Relaxed structures from a DFT study of the As vacancy at the Ga core of the perfect 60° dislocation in GaAs (F-43m)

They can include metastable forms and reference structures, such as a clean host or a free molecule. Learned potentials proposed many of the starting structures, and made any amorphous part.

The defect in the dipole's cell (As287Ga288, charge +3), relaxed in r2SCAN:
575
Lattice="18.9511 -19.7375 -0.8986 22.6495 19.7375 0.508 0 0 16.0337" pbc="T T T"
As 22.971 -3.709 -0.011
Ga 18.322 -2.875 -0.018
Ga 25.265 -2.866 0.05
Ga 23.165 -6.17 0.14
As 16.083 -3.752 0.076
As 20.649 -16.858 0.218
Ga 23.027 -16.029 0.212
As 23.183 -13.565 0.241
As 25.578 -10.297 0.234
Ga 20.925 -9.453 0.223
As 20.862 -6.992 0.156
As 27.86 -6.973 0.221
Ga 16.263 -6.192 0.218
Ga 16.148 -16.013 0.277
As 16.282 -13.566 0.336
Ga 25.545 -12.786 0.255
Ga 18.586 -12.734 0.271
As 18.622 -10.28 0.27
Ga 27.923 -9.507 0.281
Ga 14.067 -9.481 0.389
As 14.007 -7.059 0.39
Ga 30.24 -6.449 0.356
Ga 11.642 -3.01 0.41
As 11.137 -0.638 0.383
As 11.783 -10.289 0.52
Ga 9.476 -6.366 0.625
Ga 33.612 -2.576 0.609
As 7.163 -7.049 0.734
As 40.446 -0.429 0.678
Ga 36.014 0.517 0.714
As 9.47 -3.985 0.754
As 33.602 -0.176 0.765
Ga 5.181 -2.853 0.886
As 36.485 2.921 0.852
Ga 32.133 3.968 1.022
Ga 34.442 7.044 0.969
As 5.714 -0.438 1.081
Ga 8.134 0.334 1.07
Ga 1.214 0.444 1.057
As 8.822 2.744 1.142
As 32.129 6.355 1.071
As 29.903 3.101 1.151
Ga 27.563 7.075 1.248
Ga 29.815 10.281 1.172
Ga 11.354 3.443 1.267
As 11.313 5.995 1.254
Ga 13.65 6.903 1.332
As 13.662 9.429 1.288
As 27.523 9.495 1.266
Ga 25.339 13.59 1.349
Ga 25.447 3.747 1.411
As 18.404 6.149 1.411
As 25.311 6.19 1.356
Ga 20.711 6.978 1.407
As 20.672 9.441 1.385
Ga 16.011 10.244 1.361
Ga 22.976 10.28 1.359
As 16.098 12.737 1.372
As 23.035 12.738 1.392
Ga 18.457 13.555 1.412
As 25.517 16.042 1.433
Ga 29.121 -3.043 1.508
As 14.44 -0.538 1.539
As 16.249 2.834 1.461
As 23.209 2.861 1.498
Ga 18.552 3.683 1.489
As 18.665 16.021 1.486
Ga 21.036 16.871 1.48
As 28.28 -0.466 1.66
As 21.353 -0.438 1.735
Ga 16.672 0.388 1.661
Ga 23.613 0.42 1.711
As 19.497 -3.714 2.01
As 26.614 -3.633 2.022
Ga 21.775 -2.88 1.972
Ga 30.233 0.855 1.995
Ga 14.923 -2.92 2.06
Ga 19.545 -16.02 2.231
Ga 22.039 -12.737 2.246
As 22.084 -10.272 2.231
Ga 24.411 -9.459 2.232
As 17.413 -7.012 2.225
As 24.364 -6.987 2.159
Ga 19.692 -6.169 2.152
Ga 26.663 -6.095 2.213
As 17.21 -16.875 2.271
As 19.71 -13.563 2.27
As 29.113 -10.335 2.306
Ga 17.481 -9.459 2.279
Ga 15.18 -12.728 2.354
As 15.196 -10.294 2.381
As 31.505 -6.937 2.396
Ga 12.869 -6.264 2.41
As 12.739 -3.852 2.396
Ga 10.638 -9.521 2.546
Ga 33.9 -6.155 2.459
As 10.612 -7.123 2.604
Ga 36.573 -2.854 2.634
As 34.148 -3.67 2.655
As 37.006 -0.415 2.713
Ga 39.383 0.429 2.697
Ga 6.077 -6.206 2.761
Ga 8.463 -3.087 2.797
Ga 32.52 0.735 2.831
As 6.164 -3.776 2.868
Ga 35.454 3.794 2.883
As 33.163 3.084 2.997
As 35.536 6.215 2.956
As 9.047 -0.722 3.097
As 2.282 -0.412 3.058
Ga 4.657 0.438 3.084
As 5.207 2.864 3.114
Ga 7.653 3.617 3.142
Ga 30.994 7.114 3.097
Ga 28.761 3.896 3.17
As 7.757 6.107 3.166
As 28.717 6.304 3.232
Ga 10.137 6.872 3.241
As 30.963 9.515 3.154
As 12.664 2.705 3.309
Ga 12.497 10.255 3.29
Ga 26.395 10.305 3.286
As 26.429 12.741 3.339
Ga 13.144 0.24 3.423
As 26.605 2.885 3.401
Ga 14.984 3.632 3.423
As 14.878 6.117 3.361
As 21.881 6.159 3.415
Ga 17.206 6.957 3.404
Ga 24.161 7.006 3.364
As 17.184 9.436 3.377
As 24.113 9.456 3.355
Ga 19.513 10.258 3.39
As 19.585 12.726 3.417
Ga 21.914 13.566 3.407
As 19.761 2.858 3.517
Ga 22.038 3.702 3.486
As 22.121 16.024 3.479
Ga 24.452 16.893 3.452
Ga 27.076 0.451 3.626
As 17.89 -0.441 3.71
As 24.83 -0.436 3.741
Ga 20.154 0.412 3.7
As 23.003 -3.706 3.999
Ga 18.323 -2.874 3.991
Ga 25.319 -2.876 3.97
Ga 23.166 -6.169 4.144
As 16.083 -3.75 4.084
As 30.377 -3.442 4.095
As 20.653 -16.856 4.229
Ga 23.031 -16.023 4.222
As 23.191 -13.556 4.25
As 25.607 -10.273 4.24
Ga 20.923 -9.453 4.232
As 20.862 -6.991 4.167
As 27.963 -6.909 4.204
Ga 16.264 -6.191 4.227
Ga 16.124 -16.033 4.285
As 16.275 -13.58 4.344
Ga 25.555 -12.765 4.264
Ga 18.579 -12.741 4.28
As 18.619 -10.285 4.279
Ga 27.95 -9.43 4.283
Ga 30.302 -5.951 4.332
Ga 14.068 -9.479 4.398
As 14.007 -7.057 4.399
Ga 11.641 -3.011 4.417
As 11.135 -0.639 4.391
As 11.784 -10.286 4.529
Ga 9.475 -6.367 4.633
Ga 32.825 -2.75 4.568
As 7.162 -7.05 4.742
As 40.449 -0.431 4.692
Ga 35.911 0.448 4.718
As 9.469 -3.985 4.762
As 33.498 -0.329 4.76
Ga 5.18 -2.853 4.896
As 36.461 2.868 4.86
Ga 32.136 3.977 5.029
Ga 34.443 7.048 4.979
As 5.715 -0.438 5.09
Ga 8.135 0.335 5.08
Ga 1.215 0.446 5.069
As 32.13 6.362 5.08
As 8.822 2.744 5.151
As 29.903 3.112 5.16
Ga 29.814 10.28 5.179
Ga 11.354 3.445 5.277
As 11.314 5.995 5.266
Ga 13.652 6.904 5.347
Ga 27.563 7.072 5.252
As 13.666 9.423 5.316
As 27.522 9.493 5.273
Ga 25.455 3.728 5.398
As 18.403 6.151 5.421
As 25.315 6.177 5.357
Ga 20.709 6.98 5.414
As 20.67 9.443 5.395
Ga 16.008 10.259 5.374
Ga 22.974 10.281 5.366
As 23.034 12.739 5.402
As 16.073 12.75 5.393
Ga 18.438 13.549 5.425
Ga 25.338 13.59 5.359
As 25.516 16.042 5.444
As 14.438 -0.537 5.547
As 16.247 2.836 5.469
As 23.211 2.858 5.501
Ga 18.55 3.685 5.496
As 18.684 16.012 5.528
Ga 21.043 16.868 5.504
As 21.362 -0.437 5.737
As 28.285 -0.374 5.715
Ga 16.67 0.39 5.667
Ga 23.626 0.419 5.702
As 19.504 -3.712 6.016
As 26.615 -3.656 6.023
Ga 21.785 -2.879 5.967
Ga 28.981 -2.785 6.034
Ga 14.92 -2.919 6.067
Ga 30.264 0.897 6.064
Ga 19.539 -16.02 6.237
As 22.091 -10.267 6.237
Ga 24.421 -9.45 6.231
As 17.413 -7.011 6.233
As 24.386 -6.974 6.159
Ga 19.691 -6.168 6.16
Ga 26.714 -6.132 6.179
As 17.202 -16.881 6.277
As 19.711 -13.562 6.277
Ga 22.041 -12.733 6.252
As 29.116 -10.317 6.304
Ga 17.481 -9.459 6.286
As 31.481 -6.896 6.341
Ga 15.18 -12.729 6.36
As 15.197 -10.294 6.389
Ga 12.869 -6.263 6.419
As 12.738 -3.851 6.404
Ga 33.853 -6.122 6.489
As 34.029 -3.639 6.547
Ga 10.638 -9.519 6.554
As 10.612 -7.122 6.612
Ga 36.461 -2.858 6.606
As 36.975 -0.428 6.708
Ga 39.359 0.424 6.697
Ga 6.077 -6.207 6.769
Ga 8.465 -3.087 6.806
Ga 32.561 0.728 6.805
As 6.167 -3.777 6.877
Ga 35.459 3.791 6.88
As 33.17 3.083 6.999
As 35.538 6.212 6.962
As 9.049 -0.722 7.107
As 2.284 -0.412 7.067
Ga 4.658 0.44 7.093
As 5.209 2.866 7.123
Ga 7.655 3.623 7.149
Ga 30.995 7.119 7.106
Ga 28.763 3.907 7.176
As 7.76 6.114 7.173
As 28.717 6.312 7.242
Ga 10.137 6.89 7.246
As 30.963 9.518 7.163
As 12.665 2.706 7.318
Ga 12.484 10.315 7.287
Ga 26.395 10.303 7.293
As 26.43 12.739 7.347
Ga 13.145 0.241 7.432
As 26.599 2.911 7.414
Ga 14.985 3.633 7.434
As 14.878 6.118 7.375
As 21.881 6.159 7.42
Ga 17.205 6.962 7.414
Ga 24.161 7.005 7.362
As 17.182 9.441 7.388
As 24.113 9.454 7.36
Ga 19.511 10.259 7.402
As 19.578 12.726 7.429
Ga 21.908 13.563 7.417
As 19.76 2.859 7.522
Ga 22.037 3.702 7.488
As 22.125 16.021 7.498
Ga 24.454 16.892 7.466
As 17.889 -0.44 7.714
Ga 20.153 0.413 7.699
Ga 27.045 0.491 7.662
As 24.82 -0.431 7.751
As 23.007 -3.706 7.999
Ga 18.319 -2.874 7.991
Ga 25.317 -2.867 7.973
Ga 23.175 -6.169 8.142
As 16.081 -3.751 8.089
As 20.649 -16.857 8.234
Ga 23.028 -16.023 8.228
As 25.605 -10.273 8.245
Ga 20.926 -9.452 8.237
As 20.868 -6.99 8.171
As 27.956 -6.918 8.213
Ga 16.262 -6.191 8.235
As 30.338 -3.435 8.191
Ga 16.124 -16.033 8.291
As 23.19 -13.556 8.256
Ga 25.554 -12.765 8.27
Ga 18.58 -12.74 8.287
As 18.622 -10.283 8.286
Ga 27.949 -9.439 8.287
Ga 30.296 -5.988 8.303
As 16.276 -13.58 8.351
Ga 14.067 -9.48 8.406
As 14.007 -7.058 8.407
Ga 11.643 -3.01 8.426
As 11.137 -0.638 8.4
As 11.783 -10.288 8.536
Ga 32.871 -2.739 8.535
Ga 9.476 -6.365 8.642
As 40.437 -0.433 8.691
Ga 35.915 0.449 8.721
As 7.164 -7.049 8.751
As 9.471 -3.984 8.772
As 33.505 -0.318 8.763
Ga 5.185 -2.853 8.905
As 36.461 2.87 8.864
Ga 32.139 3.974 9.03
Ga 34.444 7.046 8.985
As 5.717 -0.438 9.098
Ga 8.136 0.337 9.088
Ga 1.207 0.445 9.072
As 32.13 6.36 9.087
As 8.824 2.747 9.159
As 29.902 3.115 9.166
Ga 29.815 10.282 9.189
Ga 11.355 3.451 9.284
As 11.314 6.002 9.27
Ga 27.563 7.075 9.262
As 13.656 9.444 9.309
As 27.523 9.495 9.283
Ga 25.437 3.755 9.401
As 18.404 6.151 9.429
As 25.31 6.195 9.363
Ga 13.648 6.921 9.353
Ga 20.711 6.978 9.422
As 20.671 9.441 9.404
Ga 16 10.27 9.382
Ga 22.976 10.277 9.374
As 23.034 12.735 9.41
As 16.065 12.761 9.396
Ga 18.426 13.557 9.433
Ga 25.338 13.588 9.367
As 16.25 2.836 9.479
As 23.204 2.863 9.506
Ga 18.553 3.686 9.504
As 18.63 16.023 9.502
As 25.522 16.039 9.453
Ga 21.007 16.868 9.5
As 14.441 -0.537 9.555
As 21.347 -0.437 9.74
As 28.262 -0.343 9.742
Ga 16.673 0.39 9.676
Ga 23.604 0.424 9.706
As 19.493 -3.715 10.016
As 26.574 -3.657 10.043
Ga 21.767 -2.878 9.959
Ga 14.923 -2.919 10.075
Ga 28.908 -2.754 10.086
Ga 30.261 0.904 10.074
Ga 19.54 -16.02 10.244
As 22.09 -10.268 10.245
Ga 24.42 -9.456 10.236
As 17.414 -7.012 10.24
As 24.378 -6.978 10.167
Ga 19.692 -6.17 10.164
Ga 26.7 -6.137 10.177
As 17.203 -16.879 10.284
As 19.71 -13.562 10.285
Ga 22.04 -12.734 10.259
As 29.115 -10.321 10.31
Ga 17.481 -9.46 10.293
Ga 15.181 -12.728 10.367
As 15.197 -10.294 10.396
As 31.468 -6.879 10.35
Ga 12.869 -6.263 10.427
As 12.74 -3.852 10.412
Ga 33.847 -6.122 10.494
Ga 10.639 -9.519 10.562
As 10.612 -7.122 10.62
As 34.009 -3.635 10.559
Ga 36.457 -2.855 10.608
As 36.984 -0.428 10.711
Ga 39.367 0.425 10.702
Ga 6.078 -6.207 10.778
Ga 8.467 -3.087 10.815
Ga 32.566 0.738 10.798
As 6.169 -3.777 10.886
Ga 35.461 3.793 10.883
As 33.17 3.089 11.006
As 35.539 6.214 10.969
As 9.049 -0.721 11.115
As 2.282 -0.412 11.07
Ga 4.657 0.44 11.098
As 5.208 2.866 11.129
Ga 30.997 7.119 11.113
Ga 7.654 3.622 11.156
Ga 28.767 3.907 11.187
As 7.759 6.113 11.18
As 30.964 9.518 11.171
As 12.666 2.707 11.325
As 28.718 6.313 11.252
Ga 10.138 6.886 11.252
Ga 12.48 10.32 11.288
Ga 26.396 10.304 11.302
Ga 13.148 0.241 11.44
As 26.581 2.956 11.416
Ga 14.985 3.636 11.441
As 14.878 6.123 11.377
As 21.881 6.157 11.43
Ga 17.205 6.964 11.421
Ga 24.16 7.005 11.377
As 17.18 9.444 11.392
As 24.114 9.454 11.371
Ga 19.51 10.261 11.407
As 19.575 12.728 11.431
As 26.431 12.74 11.355
Ga 21.907 13.563 11.422
As 19.761 2.857 11.532
Ga 22.037 3.701 11.501
As 22.116 16.022 11.488
Ga 24.449 16.892 11.466
Ga 26.988 0.553 11.645
As 17.889 -0.442 11.725
Ga 20.152 0.411 11.712
As 24.79 -0.419 11.756
As 22.953 -3.715 12
Ga 18.323 -2.875 12.002
Ga 25.233 -2.859 11.955
As 16.083 -3.751 12.098
As 20.651 -16.857 12.241
Ga 23.03 -16.024 12.235
Ga 20.923 -9.455 12.245
As 20.862 -6.994 12.18
As 27.94 -6.934 12.211
Ga 16.264 -6.192 12.242
Ga 23.167 -6.177 12.151
As 30.326 -3.431 12.239
Ga 16.131 -16.028 12.3
As 23.189 -13.558 12.264
Ga 25.553 -12.771 12.278
Ga 18.581 -12.74 12.295
As 18.62 -10.284 12.294
As 25.6 -10.278 12.254
Ga 27.946 -9.459 12.293
Ga 30.259 -5.995 12.308
As 16.277 -13.577 12.359
Ga 14.068 -9.48 12.414
As 14.008 -7.058 12.415
Ga 11.645 -3.011 12.434
As 11.139 -0.638 12.406
As 11.784 -10.286 12.544
Ga 32.905 -2.681 12.55
Ga 9.476 -6.366 12.65
As 40.446 -0.431 12.696
Ga 35.953 0.462 12.726
As 7.164 -7.049 12.76
As 9.473 -3.984 12.781
As 33.534 -0.288 12.759
Ga 5.181 -2.853 12.911
As 36.466 2.882 12.871
Ga 32.138 3.976 13.039
Ga 34.444 7.047 12.992
As 5.713 -0.439 13.105
Ga 8.133 0.336 13.095
Ga 1.214 0.445 13.079
As 32.13 6.361 13.096
As 8.822 2.745 13.166
As 29.902 3.113 13.182
Ga 29.816 10.281 13.197
Ga 11.354 3.447 13.291
As 11.314 5.999 13.277
Ga 27.563 7.076 13.272
As 13.658 9.443 13.308
As 27.523 9.495 13.291
Ga 25.437 3.75 13.435
As 18.405 6.149 13.435
As 25.31 6.193 13.38
Ga 13.648 6.914 13.359
Ga 20.711 6.978 13.431
As 20.672 9.441 13.409
Ga 16.004 10.268 13.389
Ga 22.976 10.278 13.382
As 23.036 12.736 13.415
As 16.061 12.762 13.402
Ga 18.431 13.553 13.44
Ga 25.339 13.589 13.374
As 16.25 2.834 13.485
As 23.203 2.861 13.522
Ga 18.553 3.683 13.514
As 18.654 16.019 13.488
As 25.517 16.041 13.456
Ga 21.028 16.869 13.5
As 14.44 -0.538 13.564
Ga 28.574 -2.625 13.717
As 28.191 -0.224 13.718
Ga 16.672 0.388 13.685
Ga 23.605 0.423 13.738
As 21.348 -0.436 13.756
As 19.493 -3.715 14.031
As 26.434 -3.686 14.039
Ga 21.767 -2.876 13.99
Ga 14.924 -2.92 14.084
Ga 30.278 0.888 14.057
Ga 24.413 -9.463 14.246
As 17.413 -7.012 14.249
As 24.367 -6.985 14.182
Ga 19.691 -6.17 14.176
Ga 26.694 -6.165 14.171
As 17.21 -16.873 14.293
Ga 19.546 -16.019 14.252
As 19.711 -13.561 14.294
Ga 22.04 -12.736 14.268
As 22.085 -10.271 14.254
As 29.11 -10.328 14.323
Ga 17.481 -9.46 14.302
As 31.477 -6.876 14.344
Ga 15.18 -12.728 14.376
As 15.196 -10.294 14.405
Ga 12.87 -6.263 14.435
As 12.74 -3.851 14.422
Ga 33.878 -6.142 14.526
As 34.071 -3.644 14.534
Ga 10.639 -9.52 14.571
As 10.613 -7.122 14.629
Ga 36.545 -2.844 14.605
As 37.007 -0.411 14.724
Ga 39.388 0.431 14.71
Ga 6.078 -6.206 14.786
Ga 8.465 -3.087 14.822
Ga 32.588 0.727 14.791
As 6.166 -3.776 14.893
Ga 35.459 3.795 14.891
As 33.166 3.087 15.016
As 35.537 6.215 14.977
As 9.048 -0.722 15.121
As 2.281 -0.412 15.08
Ga 4.656 0.439 15.107
As 5.207 2.865 15.138
Ga 30.996 7.117 15.123
Ga 7.654 3.618 15.165
Ga 28.763 3.906 15.206
As 7.757 6.109 15.189
As 30.964 9.517 15.181
As 12.665 2.705 15.333
As 28.717 6.312 15.259
Ga 10.138 6.874 15.262
Ga 12.485 10.284 15.297
Ga 26.396 10.305 15.311
Ga 13.146 0.24 15.449
As 26.59 2.928 15.44
Ga 14.986 3.631 15.448
As 14.879 6.117 15.383
As 21.881 6.158 15.44
Ga 17.207 6.957 15.427
Ga 24.16 7.007 15.39
As 17.185 9.436 15.395
As 24.113 9.456 15.38
Ga 19.514 10.257 15.415
As 19.585 12.726 15.435
As 26.43 12.741 15.363
Ga 21.915 13.565 15.428
As 19.762 2.857 15.542
Ga 22.038 3.702 15.516
As 22.12 16.023 15.497
Ga 24.452 16.893 15.474
As 17.89 -0.442 15.735
Ga 20.153 0.411 15.727
As 24.805 -0.428 15.777
Ga 27.02 0.523 15.778
